{"compound": "tetragonal Ru2Ga3", "space_group": "I4/mmm", "method": "PBEsol", "average DOS within approximately ±0.2 eV of the Fermi level [states/eV per atom]": 0.454, "isotropic shear modulus μ (Hill approximation) [GPa]": 73.20, "VRH-averaged elastic modulus E [GPa]": 194.8, "second-order elastic constant C11 [GPa]": 310.7, "second-order elastic constant C12 [GPa]": 146.8, "second-order elastic constant C13 [GPa]": 130.8}
{"compound": "tetragonal Mo2Rh", "space_group": "I4/mmm", "method": "vdW-DF2", "average DOS within approximately ±0.2 eV of the Fermi level [states/eV per atom]": 0.623, "mean Fermi speed [10⁵ m/s]": 5.337, "orientationally averaged unscreened plasma frequency [eV]": 5.929, "in-plane Drude plasma frequency [eV]": 6.220, "ωp ∥ c [eV]": 5.300, "⟨ρλ⟩ (orientational average) [10⁻¹⁶ Ω m²]": 9.989}
{"compound": "monoclinic Nb3Mo5", "space_group": "C2", "method": "HSE06", "average DOS within approximately ±0.2 eV of the Fermi level [states/eV per atom]": 0.400}
{"compound": "tetragonal ordered Ca2Sb0.5As0.5", "space_group": "P4/mmm", "method": "r2SCAN+SOC", "average DOS within approximately ±0.2 eV of the Fermi level [states/eV per atom]": 0.425}
{"compound": "RuTiAl", "space_group": "I4mm", "system": "+2.25% shear strain between [110] and [001]", "method": "PBEsol+SOC", "average DOS within approximately ±0.2 eV of the Fermi level [states/eV per atom]": 0.939, "highest spin magnetic moment among all atomic sites [μB]": 0.440, "largest orbital moment magnitude on any atom [μB]": 0.004}
{"compound": "beta-MoGe2", "system": "+0.8% uniaxial strain along [001]", "method": "r2SCAN+D3(BJ)", "average DOS within approximately ±0.2 eV of the Fermi level [states/eV per atom]": 0.166, "mean Fermi speed [10⁵ m/s]": 4.271, "E_strained − E_unstrained [meV atom⁻¹]": 1.072, "uniaxial stress (+ tensile, − compressive) [GPa]": 2.796}
{"compound": "hexagonal Sr2Si3Al", "space_group": "P-6m2", "method": "r²SCAN", "remark": "doubtful", "average DOS within approximately ±0.2 eV of the Fermi level [states/eV per atom]": 0.422}
{"compound": "Pt3Al", "space_group": "Pm-3m", "system": "+0.8% biaxial strain in the (110) plane", "method": "r2SCAN-L", "average DOS within approximately ±0.2 eV of the Fermi level [states/eV per atom]": 0.731, "mean Fermi speed [10⁵ m/s]": 3.802, "E_strained − E_unstrained [meV atom⁻¹]": 2.206, "average in-plane normal stress (+ tensile, − compressive) [GPa]": 2.947}
{"compound": "tetragonal Y3Li2Ag", "space_group": "P4/mmm", "method": "HISS+SOC", "average DOS within approximately ±0.2 eV of the Fermi level [states/eV per atom]": 0.630}
{"compound": "trigonal HfZrTiN3", "space_group": "P3m1", "method": "mBEEF", "average DOS within approximately ±0.2 eV of the Fermi level [states/eV per atom]": 0.344}
{"compound": "monoclinic Pt3IrSi2", "space_group": "Cm", "method": "r²SCAN", "average DOS within approximately ±0.2 eV of the Fermi level [states/eV per atom]": 0.179, "orientationally averaged unscreened plasma frequency [eV]": 5.919, "⟨ρλ⟩ (orientational average) [10⁻¹⁶ Ω m²]": 16.52}
{"compound": "orthorhombic Sn3PbSi2", "space_group": "Imm2", "method": "SG4", "average DOS within approximately ±0.2 eV of the Fermi level [states/eV per atom]": 0.083}